First-principles data

crystal & symmetry & case & theory & remark & result \\
\hline
NO adsorbed on Ir(111) precovered with 7.8 Cl per nm² & - & 1.03 nm² cell & r2SCAN+rVV10//rev-vdW-DF2 & the same calculation in rev-vdW-DF2 missed its lab check on clean surfaces; the layer rearranges into a higher form than its reference, and a lower one may exist; the search may have missed a lower arrangement of the layer & adsorbate binding energy (negative = attractive) -2.00 eV; change in adsorption energy relative to the clean surface (positive = weaker binding) 0.26 eV \\
PtAl$_2$ & Fm$\bar{3}$m & substrate-free layer, 1.25 nm thick, parallel to the (110) plane, conduction along [1$\bar{1}$0] at 300 K, 6 atomic planes thick & r2SCAN meta-GGA & not checked against measurements & ballistic conductance per unit width 10.5 G₀/nm; specific ballistic conductance G$_b$/A 0.649 ×10¹⁵ S/m²; per-area ballistic conductance ratio (G/A)/(G/A)_bulk 0.729; conductivity relative to bulk at the same constant relaxation time 0.523 \\
CuAu-I ordered InGaAs2 & P-4m2 & Te on As's site next to a vacancy of As, In and Ga in alternate (001) planes (the real alloy is mostly random), charge +2 & r2SCAN meta-GGA & - & Bader charge on a single Ga atom at 3.7 Å from the defect centre 0.60 e; average partial charge from Bader analysis of 2 arsenic atoms 4.6 Å away from the defect center -0.69 e; Bader charge on a single Ga atom at 4.7 Å from the defect centre 0.67 e; Bader charge on a single Ga atom at 4.9 Å from the defect centre 0.61 e; Bader charge on a single As atom at 5.3 Å from the defect centre -0.66 e; average partial charge from Bader analysis of 2 arsenic atoms 5.4 Å away from the defect center -0.69 e \\
Ga at the Σ11 (332)[1-10] symmetric tilt grain boundary in bcc Mo & - & substituting on the most compressed Mo site, one solute atom per 0.93 nm² & r2SCAN meta-GGA & this method missed its lab check & energy change on moving the solute from a substitutional site in bulk Mo to the segregation site 0.25 eV \\
Ga$_3$AlP$_4$ & P$\bar{4}$3m & As replacing Al (AsAl), alloy with an ordered atomic arrangement & DD-RSH-CAM & - & shortest As–P bond length, q = +2 2.34 angstrom; off-center displacement of As (charge state +2) 0.01 angstrom; shortest As–P bond length, q = -1 2.38 angstrom; off-center displacement of As (charge state -1) 0.99 angstrom \\
interstitial hydrogen in amorphous indium magnesium zinc oxide (In:Mg:Zn = 3:1:2) & - & mean across sites & HSE06 (relaxed in HSE06) + transition-state theory with r2SCAN prefactors & a learned potential made the glass; not checked against measurements; in r2SCAN it would probably ionise first at some sites & log10 of the jump rate in Hz at 100 °C, lowest-barrier H hop between metal neighbours, charge state -1 3.8; log10 of the jump rate in Hz at 250 °C, lowest-barrier H hop between metal neighbours, charge state -1 6.6; log10 of the jump rate in Hz at 400 °C, lowest-barrier H hop between metal neighbours, charge state -1 8.1 \\
amorphous-phase Ga$_2$O$_3$ & - & O atom (neighbours Ga at 1.81 Å (which has 4 O), Ga at 1.84 Å (4 O), Ga at 2.16 Å (5 O)), melt-quench model no. 7, without defects, 1 eV smearing, energy calibration from the experimental ZnO peak position & r2SCAN with a full core hole & not checked against measurements; a learned potential made the glass & O K-edge absorption intensity at the top of peak 1 of 3 (as a cross section) 1.05 Mb; X-ray absorption cross-section σ at the 2nd of 3 O K-edge peaks 0.89 Mb; O K-edge absorption cross section at the 3rd of 3 peaks 0.45 Mb \\
amorphous ternary oxide containing gallium and zinc in a mole ratio of 2 to 1 & - & O atom (bonded to 3 Ga; 2.46 Å from the defect) at an O vacancy (charge 0; the missing O was bonded to 2 Ga and 1 Zn; nearest metals Zn at 1.5 Å, Ga at 1.6 Å, Ga at 1.8 Å, Ga at 3.1 Å and Ga at 3.3 Å) & HSE06 on r2SCAN geometries & such values missed their lab check; a learned potential made the glass & NQCC C_Q for ¹⁷O -2.93 MHz \\
diamond cubic Si & Fd-3m & Al on Si's site next to Se on Si's site, charge 0, spin 1/2, about C3v symmetry, nucleus: Si with 3 Si at 2.34 Å and 1 Se at 2.50 Å, with the most spin, mean of 3 alike & DD-PBE0 on HSE06 geometries & probably depends on the cell's size & Voronoi atomic spin population ρ 0.112 electrons \\
As dangling bond (backed by one Al, one Ga and one In) with added Br near the interface of Al$_2$O$_3$ on As-terminated In$_{0.5}$Ga$_{0.5}$As(001) & - & bottom As-terminated (001) In$_{0.5}$Ga$_{0.5}$As/Al$_2$O$_3$ interface #2, site 0.8 Å into In$_{0.5}$Ga$_{0.5}$As & HISS & one site in one model; shallow levels aren't counted; a lower structure may be missing; the passivant doesn't stay bonded at the defect; the defect moves or rebonds away from this site & stable charge state q for E$_F$ anywhere in the In$_{0.5}$Ga$_{0.5}$As band gap -1 e \\
extra O atom at an interstitial site near the amorphous Al$_2$O$_3$/amorphous SiO$_2$ interface & - & 2.6 Å into the amorphous Al2O3 from interface 1, bonded to 1 Al + 1 Si at charge +1, bonded to 1 Al + 1 Si at charge -2, Fermi level at the VBM of amorphous Al2O3, against O2 molecules & HSE06 hybrid DFT & one site in one model; the defect moves or rebonds away from this site; not checked against measurements & formation energy for a defect charge of +1 0.67 eV; formation energy for a defect charge of 0 1.65 eV \\
densified glassy SiO$_2$ with a single Mo interstitial & - & charge state 0, averaged over cells & r2SCAN+rVV10 on r2SCAN geometries & not checked against measurements; the glass is a bond-switching model & energy barrier to migrate 10 Å from the most stable site 2.38 eV \\
polar orthorhombic HfO$_2$ & Pca2$_1$ & complex formed by an interstitial H atom and Ti replacing Hf (H$_\text{i}$–Ti$_\text{Hf}$), charge -2, C1 symmetry, local vibrational mode: the highest of 3 & r2SCAN meta-GGA & - & harmonic frequency 1580 cm-1; harmonic frequency with the defect's H replaced by D 1128 cm-1 \\
Ti$_2$CN & I4$_1$/amd & Mg diffusion by exchange with a vacancy, atomically ordered alloy, impurity substituting for titanium and paired with a vacant titanium site & r2SCAN meta-GGA & - & q$_{Bader}$(Mg) at the transition state 1.69 e; μ(Mg) at the transition state 0 μ_B; relaxation volume ΔV$_{rel}$ at the transition state 5.8 Å3; shortest Mg–N separation in the transition-state geometry 2.07 angstrom; shortest Mg–C separation in the transition-state geometry 2.11 angstrom; shortest Mg–Ti separation in the transition-state geometry 2.48 angstrom \\
oxygen vacancy near the Al$_2$O$_3$/GaN(0001) interface & - & a-Al$_2$O$_3$/GaN(0001) Ga-face, interface 1, 4.8 Å into the a-Al$_2$O$_3$ & r2SCAN meta-GGA & one site in one model; a metastable level in HSE06; the same calculation in HSE06 missed its lab check & ε(+1/0) − E$_{VBM}$, GaN 1.13 eV \\
conversion of adsorbed Rh(acac)2 and adsorbed O to adsorbed Rh(CH$_3$C(O)CHC(CH$_2$)O)(acac) and adsorbed OH on Rh(100) & - & acac: acetylacetonate & RPBE//rev-vdW-DF2 & - & energy barrier measured from the isolated adsorbed reactants 0.72 eV \\